Relaxed structures from a DFT study of SiH3N(CH3)2 adsorbed on Si-terminated Mo3Si(110) precovered with 3.7 N(CH3)2 per nm²

They can include metastable forms and reference structures, such as a clean host or a free molecule. Learned potentials proposed many of the starting structures, and made any amorphous part.

A slab (C10H30Mo48N5Si24), relaxed in rev-vdW-DF2 with the first 32 atoms held:
117
Lattice="11.9807 0 0 -3.9936 11.2955 0 0 0 27.5" pbc="T T F"
Si 5.99 0 6
Si 9.984 1.412 6
Si 1.997 2.824 6
Si 5.99 4.236 6
Si -1.997 5.648 6
Si 1.997 7.06 6
Si 5.99 8.472 6
Si -1.997 9.884 6
Mo 0.499 0.706 6.865
Mo 3.494 0.706 6.865
Mo -0.499 3.53 6.865
Mo 8.486 3.53 6.865
Mo 4.493 6.354 6.865
Mo 7.488 6.354 6.865
Mo 0.499 9.178 6.865
Mo 3.494 9.178 6.865
Mo 7.987 0.706 7.729
Mo 5.99 2.118 7.729
Mo 3.994 3.53 7.729
Mo 1.997 4.942 7.729
Mo 0 6.354 7.729
Mo -1.997 7.766 7.729
Mo 7.987 9.178 7.729
Mo 5.99 10.589 7.729
Mo 1.498 2.118 8.594
Mo 10.483 2.118 8.594
Mo 6.489 4.942 8.594
Mo 9.485 4.942 8.594
Mo 2.496 7.766 8.594
Mo 5.491 7.766 8.594
Mo -1.498 10.589 8.594
Mo 1.498 10.589 8.594
Si 0.007 0.017 9.437
Si 3.997 1.405 9.449
Si 8 2.834 9.434
Si -0.006 4.225 9.439
Si 4.004 5.65 9.442
Si 0 8.481 9.442
Si 3.983 9.866 9.434
Si 7.978 7.062 9.451
Mo 9.423 0.613 10.311
Mo 6.557 0.782 10.308
Mo 5.463 3.466 10.336
Mo 2.537 3.58 10.321
Mo 1.458 6.292 10.315
Mo -1.456 6.408 10.322
Mo -2.546 9.124 10.337
Mo 6.543 9.266 10.309
Mo 0.008 2.109 11.148
Mo 9.972 3.53 11.138
Mo 3.989 7.771 11.147
Mo 2.003 9.172 11.148
Mo 1.994 0.704 11.161
Mo 7.992 4.944 11.157
Mo 5.999 6.346 11.158
Mo -0.007 10.596 11.15
Mo 4.456 2.088 12.046
Mo 0.463 4.885 12.005
Mo 3.525 4.988 12.007
Mo -0.459 7.803 12.011
Mo 7.517 2.18 12.074
Mo 8.472 7.722 12.053
Mo 4.444 10.525 12.11
Mo 7.537 10.646 12.083
Si 6.026 0.066 12.678
Si 9.932 1.352 12.657
Si 6.04 8.541 12.674
Si 1.997 2.866 12.841
Si -1.972 5.679 12.835
Si 1.952 6.984 12.849
Si -1.989 9.854 12.843
Si 5.954 4.238 12.854
H 3.279 0.624 14.444
H 0.055 1.443 14.473
H 8.519 3.759 14.457
N 10.013 5.235 14.544
H 6.688 6.514 14.465
N 2.249 7.386 14.543
N 1.616 2.85 14.568
N 6.086 4.505 14.6
N -1.738 10.083 14.575
H 4.01 6.252 14.664
H 0.579 8.648 14.679
H 10.117 3.136 14.915
C 9.43 3.997 15.024
H 3.147 4.223 14.993
H 4.23 7.978 15.048
H 5.363 2.583 15.074
H -0.636 6.774 15.056
C 3.531 7.116 15.15
H -2.949 8.438 15.085
H 2.13 9.446 15.056
C -0.834 11.072 15.135
C 0.635 2.004 15.218
C 6.585 5.719 15.217
C 1.558 8.494 15.16
H 0.173 10.657 15.335
C 2.395 3.62 15.519
C -1.052 5.854 15.486
C 5.838 3.446 15.565
C -2.351 9.223 15.573
H -0.201 5.192 15.735
H 7.574 5.571 15.687
H -0.059 2.609 15.828
H 1.115 1.279 15.9
H 6.777 3.095 16.036
H 5.891 6.065 16.006
H 2.767 0.156 16.093
H 9.172 4.089 16.095
H 1.75 4.304 16.105
H 2.916 2.954 16.235
H 3.414 6.898 16.229
H 1.401 8.308 16.24
H -1.587 8.734 16.206
H -3.019 9.804 16.239
H 5.175 3.806 16.373
H -1.577 6.105 16.428
